When InIrRhZr [I-4m2, #119] is calculated with r2SCAN, the 450 nm reflectance is 47 %, the 550 nm reflectance is 50 %, the 633 nm reflectance is 49 % and the 650 nm reflectance is 50 %. We ran r2SCAN shifted to the HSE06 gap+SOC on BiMgCa<sub>2</sub>Sb [Cmc2<sub>1</sub>, #36] and found that its calculated absorption onset relative to the band gap is 0.95 eV, its threshold energy for direct absorption of 10 per micrometer is 2.04 eV, its direct absorption coefficient at 589 nm is 12 per μm and its η<sub>max</sub> of an ideal 0.5 μm thick solar cell (direct transitions only) is 5.2 %. We ran r2SCAN on CuZrHfGe<sub>4</sub> [Cmcm, #63] and found that its 450 nm reflectance is 51 %, its 550 nm reflectance is 56 %, its 633 nm reflectance is 57 % and its 650 nm reflectance is 57 %. When PbHgRb<sub>2</sub> [Cmcm, #63] is calculated with r2SCAN, the average Rb Bader charge is 0.70 e, the average Hg Bader charge is -0.54 e and the average Pb Bader charge is -0.87 e. We ran HSE06 on C<sub>12</sub>H<sub>14</sub>Cl<sub>4</sub>N<sub>4</sub>O<sub>2</sub>Pt [P-1, #2] and found that its calculated electronic band gap is 2.74 eV. When AgNi<sub>3</sub>Y<sub>2</sub>Si<sub>4</sub> [P-4m2, #115] is calculated with r2SCAN, the average Y Bader charge is 1.73 e, the average Ni Bader charge is -0.82 e, the average Ag Bader charge is -0.62 e and the average Si Bader charge is -0.09 e. We ran r2SCAN on Yb3Zn11 [Immm] and found that its real part of the relative permittivity at 633 nm is -15 and its imaginary part of the dielectric constant at a wavelength of 633 nm is 21. When Hf3TiRu2 [P4/mmm] is calculated with r2SCAN, the Ru quadrupolar coupling magnitude is 28.2 MHz and the highest NQR transition frequency for Ru is 8.46 MHz.